Al3Ta [I4/mmm], 0.2 at.% excess Ta, D022 structure | PBEsol + transition-state theory with r2SCAN vibrations (remark: the same calculation in r2SCAN missed its lab check on diffusion in compounds; a lower path may exist) | local Arrhenius slope −k$_{B}$ ∂ln D/∂(1/T) at 300 °C for net-transport, non-tracer D of Al within the basal plane 2.31 eV | log10[D_Al (cm² s⁻¹)] for net mass transport, not tracer diffusion, at 100 °C, ⊥ c -33.2 | log10[D_Al (cm² s⁻¹)] for net mass transport, not tracer diffusion, at 300 °C, ⊥ c -22.4 | log10[D_Al (cm² s⁻¹)] for net mass transport, not tracer diffusion, at 400 °C, ⊥ c -19.4
Al1 Cu1 [C2/m], Al-rich by 0.2 at.%, β = 125° | r2SCAN + transition-state theory with r2SCAN vibrations (remark: this method missed its lab check on diffusion in compounds; leaves out a mechanism that could be faster; a lower path may exist) | E$_{a}$ of the net-transport (non-tracer) diffusivity of Al along a at 300 °C 1.90 eV | log10 of the mass-transport (non-tracer) diffusion coefficient of Al along the a axis in cm²/s at 100 °C -26.3 | log10 of the mass-transport (non-tracer) diffusion coefficient of Al along the a axis in cm²/s at 300 °C -18.1 | log10 of the mass-transport (non-tracer) diffusion coefficient of Al along the a axis in cm²/s at 400 °C -15.6 | a-axis diffusion prefactor D$_{0}$ for net transport of aluminum, not tracer 0.03 cm²/s | activation volume for net-transport (non-tracer) diffusion of Al along the a axis -0.04 atomic volumes
Al1 Cu3 [Pmmn], 0.2 at.% off stoichiometry on the Cu-rich side, lattice constants a < b | r2SCAN + transition-state theory with r2SCAN vibrations (remark: this method missed its lab check on diffusion in compounds; leaves out a mechanism that could be faster; a lower path may exist) | E$_{a}$ of the net-transport (non-tracer) diffusivity of Al along a at 300 °C 2.37 eV | log10 of the mass-transport (non-tracer) diffusion coefficient of Al along the a axis in cm²/s at 100 °C -31.7 | log10 of the mass-transport (non-tracer) diffusion coefficient of Al along the a axis in cm²/s at 300 °C -21.6 | log10 of the mass-transport (non-tracer) diffusion coefficient of Al along the a axis in cm²/s at 400 °C -18.4 | a-axis diffusion prefactor D$_{0}$ for net transport of aluminum, not tracer 0.2 cm²/s | activation volume for net-transport (non-tracer) diffusion of Al along the a axis 0.93 atomic volumes
Mo3Al [Pm-3n], 0.2 at.% excess Mo | PBEsol + transition-state theory with r2SCAN vibrations (remark: the same calculation in r2SCAN missed its lab check on diffusion in compounds; a lower path may exist) | Arrhenius activation energy of the Al net-transport diffusion coefficient (not the tracer one) at 300 °C 5.94 eV | log10 D_Al (cm²/s) at 100 °C, net transport, not tracer -81.6 | log10 D_Al (cm²/s) at 300 °C, net transport, not tracer -53.8 | log10 D_Al (cm²/s) at 400 °C, net transport, not tracer -46.0